- non-crystalline In–Ga–Zn oxide with [In]:[Ga]:[Zn] = 1:3:6, Zn atom (neighbours O at 1.90, 1.91, 2.05 and 2.09 Å; nearest metal Zn at 2.88 Å; 2.42 Å from the defect) at interstitial H (charge +1; as a hydroxyl; nearest metals Zn at 2.3 Å, Zn at 2.4 Å, Zn at 2.8 Å, Zn at 2.9 Å and In at 2.9 Å): r2SCAN (remark: not checked against measurements; a learned potential made the glass; without the cell's charged background, about 0.2 eV higher per unit of positive charge; with the core hole its sign may differ) Zn 1s XPS binding energy shift (initial-state approximation) referenced to the mean of all Zn sites in the defect-free film -0.12 eV, Zn 1s binding energy shift in the initial-state approximation, relative to the same atom without the defect 0.41 eV
- decomposition of surface-bound MoO<sub>2</sub>Br<sub>2</sub> to surface-bound MoO<sub>2</sub>Br and Br on Mo(321) with 5.4 coadsorbed Al atoms per nm², surface cell area 1.11 nm²: rev-vdW-DF2 (remark: this method missed its lab check on clean surfaces' barriers; the clean surface's value is doubtful) change in apparent activation energy relative to the clean surface, both measured from the gas phase 1.30 eV
- carborundum (SiC) (F-43m, #216), Si-site W in the core of the 90° Si-core Shockley partial, Burgers vector 1/6⟨112⟩, line along ⟨110⟩, glide plane (111), core structure: glide set, with the double-period reconstruction, one defect per 12.3 Å of line: r2SCAN (remark: this method missed its lab check in Si) defect–dislocation interaction energy at defect charge q = +1, with attraction counted as positive 1.07 eV, defect–dislocation interaction energy at defect charge q = +2, with attraction counted as positive 0.74 eV, defect–dislocation interaction energy at defect charge q = 0, with attraction counted as positive 1.24 eV
- niobium trialuminide (NbAl<sub>3</sub>) (I4/mmm, #139), vacancy-mediated migration of hafnium, substituting for Al, as a complex with a vacant Al site: RPBE on r²SCAN geometries (remark: not checked against measurements; an upper bound; activation energies built on it missed their lab check) migration barrier within the (001) plane 1.20 eV, upper bound on the 3D migration barrier 1.61 eV, highest transition-state energy among the impurity hops, referenced to the ground-state impurity–vacancy complex 0.46 eV
- Cu substituted on the Co site in the B20 CoSi(001)/O-terminated low-quartz SiO<sub>2</sub>(0001) coincidence interface, one solute per 1.54 nm² of interface, lattice-matched at 8:7 surface cells with a 0° twist, mismatch strain of 2.9% and 1.8% taken up by SiO<sub>2</sub>: r2SCAN (remark: not checked against measurements; an idealized interface, with no sites tried inside the SiO2; the partner has distorted; r2SCAN probably overstates its magnetism; the host has moments that may be an artifact; the interface was relaxed in a higher electronic state; the fracture surfaces are metastable; the conductor would break within itself first; the bare oxygen-rich face may have a lower form) free-surface segregation energy (substitutional, bulk CoSi reference, solute on the CoSi fracture face, negative = binding) -1.33 eV
- non-crystalline In–Ga–Zn oxide with [In]:[Ga]:[Zn] = 2:1:1, O atom (bonded to 3 In; 2.98 Å from the defect) at an O vacancy with one H 2.6 Å away (charge -1; as H on metal; the missing O was bonded to 3 In; the metals nearest to the vacant site are In at 1.7 Å, In at 1.8 Å, In at 2.3 Å, In at 3.1 Å and Ga at 3.4 Å): HSE06 on r²SCAN geometries (remark: such values missed their lab check; a learned potential made the glass; it may ionize in a larger cell; metals trap two of the electrons, and in HSE06 such forms are almost never as stable as charge +1) ¹⁷O C_Q 4.75 MHz
- pristine copper (111) substrate, surface Cu atom (bonded to 9 Cu, and to O of the adsorbate; level with the adsorbate-free surface's top heavy atom; one of 3 alike) beside intact adsorbed OCH3, surface concentration Γ = 1.14 nm⁻²: r²SCAN+rVV10 shortest Cu–Cu bond length 2.46 Å, maximum Cu–Cu bond length 2.67 Å, interatomic distance of the Cu-O bond (substrate to adsorbate) 2.00 Å
- adsorbed Mo monomer on compressively strained Au(111) (1.5%, biaxial): r²SCAN+rVV10 hcp−fcc hollow-site energy difference 0.032 eV
- adsorbed Sb atom (Sb_ad) on free-standing monolayer 1T-ZrS<sub>2</sub>: r²SCAN+rVV10 + SOC (remark: such values missed their lab check) (2+/1+) CTL above the VBM 0.61 eV, (2+/1+) CTL below the CBM 0.89 eV, vacuum-referenced (+2/+1) charge transition level -6.15 eV, (1+/0) CTL above the VBM 1.18 eV, (1+/0) CTL below the CBM 0.32 eV, vacuum-referenced (+1/0) charge transition level -5.58 eV
- O interstitial near the interfaces of a HfO<sub>2</sub>/SiO<sub>2</sub>/Si(110) gate stack, 7.1 Å into the Si from interface 1, the upper (110) face of Si against SiO2, bonded to 2 Si at charge 0: HSE06 (remark: one site in one model) net spin magnetic moment in charge state 0 0.00 μ_B, minimum bond length at the O atom (O–Si bond), charge state 0 1.622 Å, IAO partial charge on O (charge state 0) -0.92 e
- adsorbate-free β-phase Ga<sub>2</sub>O<sub>3</sub>(010), ordered monolayer of the alcohol C18H38O (R-OH → RO* + H*, R = octadecyl, H* on a surface anion), 2.91 molecules per square nanometre, with 2 in the computational cell: rev-vdW-DF2 (remark: not checked against measurements; the uncoated surface has a lower, rebuilt form) monolayer formation energy per molecule from the uncoated substrate and the vapor (negative values favorable) -3.35 eV, area-normalized reaction energy with respect to the uncoated substrate and the vapor (negative values favorable) -9.7 eV/nm²
- AlH(CH<sub>3</sub>)<sub>2</sub> adsorbed on Al-terminated RuAl(100) precovered with 2.5 acac per nm², 1.61 nm² cell, acac: acetylacetonate: optB88-vdW//rev-vdW-DF2 (remark: the same calculation in rev-vdW-DF2 missed its lab check on clean surfaces; the clean surface's cell may differ in width) ΔE<sub>ads</sub> relative to the clean surface (positive = weaker adsorption) 0.37 eV
- hydroxylated monoclinic HfO2(-111), with 2.3 terminal OH and 2.3 bridging OH per nm², band of the bend of OH bonded to two Hf (the 2nd highest in wavenumber of 4 such; 2 modes per cell) at the reacting site after the step (O)2HfCl2* + H2O → (O)2HfCl(OH)* + HCl (earlier: HfCl4 binds at O-H and loses Cl as HCl, then the grafted group loses Cl as HCl to another O-H), 1.3 nm² cell: rev-vdW-DF2 (remark: such values missed their lab check in r2SCAN+rVV10; the product may have lower forms) intensity-weighted harmonic frequency ΣI_iω_i/ΣI_i 934 cm^-1
- 2H-aluminium nitride, lithium–vacancy complex (Li<sub>Al</sub>–V<sub>N</sub>), net charge 0, electron spin 1/2, roughly Cs local symmetry: PBEsol on HSE06 geometries total aluminum spin population 0.65 electrons, total lithium spin population 0.07 electrons, total nitrogen spin population 0.28 electrons
- non-crystalline In–Ga–Zn oxide with [In]:[Ga]:[Zn] = 1:3:2, Ga atom (bonded to 4 O; 3.27 Å from the defect) at an O vacancy (charge 0; the missing O was bonded to 3 Ga; nearest metals Ga at 1.6 Å, Ga at 2.5 Å, Zn at 2.6 Å, Ga at 2.6 Å and Ga at 3.3 Å): LAK on r²SCAN geometries (remark: such values missed their lab check; a learned potential made the glass) C_Q(⁷¹Ga) -22.7 MHz
- Ir(111), with a quarter layer of O in fcc hollows (2×2), Cl atom (in Cl4Nb; bonded to Nb) of reacted NbCl5 (split into Cl4Nb (on Ir and O) and Cl (on Ir)), coverage 0.98 per nm²: PBEsol ΔSCF on r²SCAN+rVV10 geometries (remark: not checked against measurements; other products may be lower) ΔE<sub>B</sub>(Cl 2p3/2) + Φ(adsorbate-free surface), relative to the average over 5 Cl bonded to Nb in gaseous NbCl<sub>5</sub> -2.43 eV